DFT results

At the DFT-r2SCAN level, Sr$_2$Ni$_3$ZnGe$_4$ (P$\bar{4}$m2, tetragonal) shows a D(E) averaged from about 0.2 eV below to about 0.2 eV above E$_F$ of 0.445 states/eV per atom. According to BEEF-vdW, NiAgGa4 (P4/mmm) has a D(E) averaged from about 0.2 eV below to about 0.2 eV above E$_F$ of 0.418 states/eV per atom. According to HSE12, ScAu4Sn (F-43m) has a D(E) averaged from about 0.2 eV below to about 0.2 eV above E$_F$ of 0.381 states/eV per atom. According to rev-vdW-DF2, SrMg2Cd2 (I4/mmm) has a D(E) averaged from about 0.2 eV below to about 0.2 eV above E$_F$ of 0.576 states/eV per atom. According to BEEF-vdW, Ca$_2$ScAuS$_6$ (Fm$\bar{3}$m, cubic) (constrained to the Ba$_2$ScAuS$_6$ lattice) has a D(E) averaged from about 0.2 eV below to about 0.2 eV above E$_F$ of 0.694 states/eV per atom. According to DFT-HSE06, Cr$_3$Co (Pm$\bar{3}$n, cubic) has a D(E) averaged from about 0.2 eV below to about 0.2 eV above E$_F$ of 0.409 states/eV per atom, a near-E$_F$ spin polarization of 43.73 % and a max. atomic spin moment m$_s$ of 1.918 μ_B. According to DFT-r2SCAN, ordered Sr$_{2.5}$Ca$_{0.5}$Cd$_2$ (P4/mmm, tetragonal) has a D(E) averaged from about 0.2 eV below to about 0.2 eV above E$_F$ of 0.798 states/eV per atom. At the DFT-HSE06 level, Pd$_6$SbTe$_2$ (I4mm, tetragonal) (ε$_{biax}$ = +1% in the (001) plane) shows a D(E) averaged from about 0.2 eV below to about 0.2 eV above E$_F$ of 0.333 states/eV per atom, an energy difference ΔE with respect to the unstrained lattice of 1.104 meV per atom and an average in-plane stress (tensile positive) of 0.852 GPa. At the vdW-DF-C09 level, Ti6CoS2 (P-62m) (+5.4% shear strain between [0001] and [1-100]) shows a D(E) averaged from about 0.2 eV below to about 0.2 eV above E$_F$ of 0.703 states/eV per atom. According to DFT-r2SCAN, ReF$_6$ (R$\bar{3}$, rhombohedral) (constrained to the MnF$_6$ lattice) has a D(E) averaged from about 0.2 eV below to about 0.2 eV above E$_F$ of 0.734 states/eV per atom, a near-E$_F$ spin polarization of 100 % and a max. atomic spin moment m$_s$ of 0.554 μ_B. At the DFT-r2SCAN level, Au$_5$Si$_3$ (P4/mmm, tetragonal) shows a D(E) averaged from about 0.2 eV below to about 0.2 eV above E$_F$ of 0.276 states/eV per atom. At the TPSS level, Cs$_2$Zn$_2$SbP (P$\bar{6}$m2, hexagonal) (constrained to the Cs$_2$Zn$_2$AsP lattice) shows a D(E) averaged from about 0.2 eV below to about 0.2 eV above E$_F$ of 0.086 states/eV per atom. At the rMS-RPBEl level, TiAg$_2$Al (P4/mmm, tetragonal) shows a D(E) averaged from about 0.2 eV below to about 0.2 eV above E$_F$ of 0.543 states/eV per atom, a ⟨v$_F$⟩ of 5.399 10⁵ m/s, a near-E$_F$ spin polarization of 10.57 % and a max. atomic spin moment m$_s$ of 0.867 μ_B. According to DFT-r2SCAN, YAu$_2$Al$_2$ (I4/mmm, tetragonal) has a D(E) averaged from about 0.2 eV below to about 0.2 eV above E$_F$ of 0.471 states/eV per atom. At the DFT-r2SCAN level, Au$_4$AgAl (C2/m, monoclinic) (constrained to the Au$_4$AgSn lattice) shows a D(E) averaged from about 0.2 eV below to about 0.2 eV above E$_F$ of 0.311 states/eV per atom. At the DFT-PBEsol level, YRh$_2$AlGe (P4/nmm, tetragonal) shows a D(E) averaged from about 0.2 eV below to about 0.2 eV above E$_F$ of 0.558 states/eV per atom. According to DFT-r2SCAN, CoZr4N5 (I4/m) (remark: not the ground state) has a D(E) averaged from about 0.2 eV below to about 0.2 eV above E$_F$ of 0.225 states/eV per atom, a near-E$_F$ spin polarization of 0.13 % and a max. atomic spin moment m$_s$ of 2.128 μ_B. At the vdW-DF3-opt2 level, Ta2Au2C (R-3m) shows a D(E) averaged from about 0.2 eV below to about 0.2 eV above E$_F$ of 0.507 states/eV per atom. At the OFR2 level, BaLaMn2S5 (P4/mmm) (-0.75% biaxial strain in the (001) plane) shows a D(E) averaged from about 0.2 eV below to about 0.2 eV above E$_F$ of 0.230 states/eV per atom, a near-E$_F$ spin polarization of 40.40 % and a max. atomic spin moment m$_s$ of 3.855 μ_B. At the DFT-r2SCAN level, NbFe$_4$Co (F$\bar{4}$3m, cubic) shows a D(E) averaged from about 0.2 eV below to about 0.2 eV above E$_F$ of 1.027 states/eV per atom, a near-E$_F$ spin polarization of -59.80 % and a max. atomic spin moment m$_s$ of 2.424 μ_B. According to r²SCAN+SOC, Pd6Si (P4/mmm) has a D(E) averaged from about 0.2 eV below to about 0.2 eV above E$_F$ of 0.491 states/eV per atom. According to r²SCAN+D3(BJ), Ta$_2$Se (P4/nmm, tetragonal) (ε$_{biax}$ = -2% in the (001) plane) has a D(E) averaged from about 0.2 eV below to about 0.2 eV above E$_F$ of 0.663 states/eV per atom and an average in-plane stress (tensile positive) of -7.464 GPa. At the DFT-PBEsol level, Nb8Re (I4/mmm) (at 8 GPa) shows a D(E) averaged from about 0.2 eV below to about 0.2 eV above E$_F$ of 1.031 states/eV per atom. At the DFT-HSE06 level, NbNiNO (P4/nmm, tetragonal) shows a D(E) averaged from about 0.2 eV below to about 0.2 eV above E$_F$ of 0.092 states/eV per atom. At the rSCAN level, NbSiSe (P4/nmm) (+0.8% biaxial strain in the (001) plane) shows a D(E) averaged from about 0.2 eV below to about 0.2 eV above E$_F$ of 0.400 states/eV per atom. According to DFT-r2SCAN, Ba2Al7Sn (P-4m2) (on the lattice of Ba2Ga7Sn) has a D(E) averaged from about 0.2 eV below to about 0.2 eV above E$_F$ of 0.260 states/eV per atom. According to rSCAN, Ti$_3$AuIn$_2$ (P4/mmm, tetragonal) (ε$_{biax}$ = -3% in the (001) plane) has a D(E) averaged from about 0.2 eV below to about 0.2 eV above E$_F$ of 0.911 states/eV per atom. According to DFT-r2SCAN, In$_3$GaNAs$_3$ (R3m, rhombohedral) (at a pressure of 2 GPa) has a D(E) averaged from about 0.2 eV below to about 0.2 eV above E$_F$ of 0.112 states/eV per atom. According to DFT-PBEsol, HfTi$_2$B$_4$ (Immm, orthorhombic) has a D(E) averaged from about 0.2 eV below to about 0.2 eV above E$_F$ of 0.316 states/eV per atom, a Voigt–Reuss–Hill shear modulus of 221.0 GPa, a polycrystalline Young's modulus (Hill) of 504.6 GPa, a VRH Poisson's ratio of 0.142, a speed of sound (longitudinal, polycrystalline) of 8.443 km s⁻¹ and a transverse elastic wave velocity in the polycrystal of 5.455 km s⁻¹. At the WC level, ScRuZn$_5$ (P4/mmm, tetragonal) (constrained to the ScRuAl$_5$ lattice) shows a D(E) averaged from about 0.2 eV below to about 0.2 eV above E$_F$ of 0.681 states/eV per atom. According to DFT-PBEsol, HfVSeTe$_3$ (Pm, monoclinic) has a D(E) averaged from about 0.2 eV below to about 0.2 eV above E$_F$ of 0.501 states/eV per atom, a near-E$_F$ spin polarization of 63.20 % and a max. atomic spin moment m$_s$ of 1.893 μ_B. According to SCAN, NbCo2Ge (Fm-3m) has a D(E) averaged from about 0.2 eV below to about 0.2 eV above E$_F$ of 0.315 states/eV per atom, a ⟨v$_F$⟩ of 4.448 10⁵ m/s, a near-E$_F$ spin polarization of 81.21 % and a max. atomic spin moment m$_s$ of 1.421 μ_B.